HISS run on HfZr2TiN4(11-20) surface (P-6m2), film 4.6 angstroms in thickness finished: work function = 3.74 eV
PBEsol+DMFT run on Ti2Co2Ni2GaAl (P-4m2), neutral Al vacancy, 32-atom cell finished: largest lasting moment of a d shell in the paramagnet = 0.458 μB, largest instantaneous moment of a d shell = 1.597 μB